Simulation summary

DFT-HSE06 run on Ge_ad on free-standing ML 2H-MoS2 (remark: such sites, shapes and spins missed their lab check) finished: total magnetic moment (spin only) in charge state -1 = 1 μB, nearest-neighbor Ge–S distance in charge state -1 = 2.37 Å, elevation of the germanium atom above the sheet's outer plane of atoms with charge -1 = 1.89 Å, net Bader charge of Ge in the -1 charge state = 0.46 e
DFT-r2SCAN run on added Ir atom in a-HfO2, q = +1, cell-to-cell mean (remark: a learned potential made the glass) finished: Bader atomic charge of Ir at the migration starting point = 0.49 e, net spin moment at the initial site of the migration path = 0 μB, d_min(Ir–X), X = any atom, migration initial state = 2.02 Å, strain energy of the glass in the initial state of migration = 1.62 eV
scalar-relativistic r2SCAN run on two-atom system of uncharged C and Sr in free space, lowest electronic state found, unrestricted calculation (remark: spin-contaminated, so the true ground state's may differ) finished: 2M_S at R = 0.4 Å = 0.00
r2SCAN with HSE06 band edges + a polaron self-interaction correction run on ZnInGaO4 (space group R3m), Li on Zn's site, in the growth that favours it most, with chemical potentials relative to the elements of -2.91 eV for Li and -2.18 eV for Zn (remark: not checked against measurements) finished: formation energy (charge 0, Fermi level at VBM) = 2.18 eV
r2SCAN+rVV10//rev-vdW-DF2 run on epsilon-HfH2 (remark: not checked against measurements) finished: harmonic-phonon reaction free energy for formation from solid Hf and H2 gas (200 °C, 1 bar) = -0.308 eV atom⁻¹, harmonic-phonon reaction free energy for formation from solid Hf and H2 gas (300 °C, 1 bar) = -0.259 eV atom⁻¹, harmonic-phonon reaction free energy for formation from solid Hf and H2 gas (400 °C, 1 bar) = -0.209 eV atom⁻¹
r2SCAN + Kubo-Greenwood on PBEsol geometries run on Al (space group Fm-3m), randomly placed interstitial N atoms, concentration of 12.0 per 100 host sites, no thermal vibrations, isotropic average (remark: not checked against measurements) finished: ρ0 = 43.2 μΩ·cm, ρ_res/c (c = defect concentration) = 3.6 μΩ cm per % of sites
r2SCAN+rVV10 run on amorphous Si2N2O, one Ar atom, at one cell's lowest site, centred 3.21 Å from the nearest atom of the undisturbed glass, closest contact Ar to O 3.23 Å, at rest (remark: a learned potential made the glass) finished: net charge on the Ar atom by Bader partitioning = -0.01 e, displacement of the most displaced atom of the amorphous host = 0.03 Å, glass strain energy = 0.00 eV
PBEsol on r2SCAN geometries run on GaN (space group P63mc), I2 stacking fault on (0001), 3% out-of-plane tensile strain, with work against the resulting constant stress counted in the energy (remark: not checked against measurements) finished: fault energy per unit area = 35.7 mJ/m²
PBE0-D3(BJ)//ωB97X-D3(BJ) run on protonolysis reaction MoCl5 + CH3CH(CH3)OH → Mo(CH3CH(CH3)O)Cl4 + HCl in the gas phase (remark: the same calculation in ωB97M-V missed its lab check on activation energies) finished: enthalpic barrier at 298 K from infinitely separated reactants along the doublet reaction path = -12.8 kJ/mol
transition-state theory on rev-vdW-DF2//r2SCAN+rVV10 run on clean W(110), reaction [C5H14NSi]* + Zr(NMe2)4 → NMe2* + [C5H14NSi]Zr(NMe2)3* (Zr(NMe2)4 = tetrakis(dimethylamido)zirconium) at a full inhibitor layer of (dimethylamino)trimethylsilane (bound by SiMe3(NMe2) → SiC5H14N* + ½ H2; 2.0 per nm²), 1.48 nm² slab cell, gas phase at 10 Pa (remark: not checked against measurements; with estimated vibrations) finished: log10[k(250 °C)/s⁻¹] for the adsorbed precursor state reacting = -12.3
DFT-PBEsol run on fcc Cu bicrystal with substitutional Te at its Σ5 (210)[001] symmetric tilt boundary, 0 K tensile test normal to the GB at fixed cross section, one Te solute per 0.14 nm² of GB, bicrystal model with 30 sites, 3.6 Å smallest width and 12 Å GB spacing, elongation relative to the clean bicrystal, tension positive finished: stress along the loading direction at 16.5% strain = 11.6 GPa, stress along the loading direction at 17.25% strain = 12.0 GPa
HSE06 on r2SCAN+rVV10 geometries run on Hf0.5Zr0.5O2:Al (6.25 cat%) in the monoclinic P21/c phase with compensating V_O on 1.56% of sites, +2% biaxial strain relative to the polar phase's (001) plane, lowest-energy orientation for this phase, one Hf15Zr15Al2O63 SQS cell (remark: not checked against measurements) finished: ΔE_HOMO relative to the polar Pca2_1 film, aligned at the anions = 0.09 eV, conduction-band-minimum shift from the polar Pca21 film's value, anion-aligned = 0.46 eV